First-principles data

PET-OMat-S (machine-learned potential) gives AlCaCuY [F-43m] (on the lattice of CaYCuGa) a lowest optical phonon at the zone centre (negative if imaginary) of 83.72 cm⁻¹.

GGA-PBEsol gives Al2AsB3N4 [Imm2] a lowest optical phonon at the zone centre (negative if imaginary) of 164.4 cm⁻¹.

rVV10 predicts that VF2Cl2 [P2/c] (at 3 GPa) has a lowest optical phonon at the zone centre (negative if imaginary) of 73.05 cm⁻¹.

GGA-PBEsol predicts that HfSe [P-6m2] (on the lattice of TiSe) has a lowest optical phonon at the zone centre (negative if imaginary) of 270.7 cm⁻¹.

GGA-PBEsol gives CuInNi2 [P4/mmm] a lowest optical phonon at the zone centre (negative if imaginary) of 125.7 cm⁻¹, a resistivity from phonons at 300 K (in the basal plane) of 10.01 μΩ cm, a resistivity from phonons at 300 K (along c) of 4.897 μΩ cm, an electron-phonon coupling constant λ of 0.117 and an electrons' mean free path at 300 K of 21.98 nm.

LDA gives Sn2Ge2S2TeSe [Pm] a lowest optical phonon at the zone centre (negative if imaginary) of 28.43 cm⁻¹.

PET-OMAD-S (machine-learned potential) predicts that MgCd3Hg2Se6 [P3m1] has a lowest optical phonon at the zone centre (negative if imaginary) of 16.87 cm⁻¹.

PET-OMat-S (machine-learned potential) predicts that La2Ge2Se [R-3m] (+2.25% shear strain between [0001] and [11-20]) has a lowest optical phonon at the zone centre (negative if imaginary) of 82.66 cm⁻¹.

GGA-PBEsol gives GeMgO8P2 [C2/m] (-2% uniaxial strain along [001]) a lowest optical phonon at the zone centre (negative if imaginary) of 163.3 cm⁻¹, a mean electronic relative permittivity of 3.144 and a long-wavelength refractive index (mean over directions) of 1.773.

r²SCAN gives Mg3Hg5S5Te3 [P3m1] a lowest optical phonon at the zone centre (negative if imaginary) of 12.05 cm⁻¹.

GGA-PBEsol predicts that CTi2V [P63/mmc] has a lowest optical phonon at the zone centre (negative if imaginary) of 42.23 cm⁻¹.

GGA-PBEsol predicts that Cs2HgSe4Sn [I-4] has a lowest optical phonon at the zone centre (negative if imaginary) of 18.07 cm⁻¹.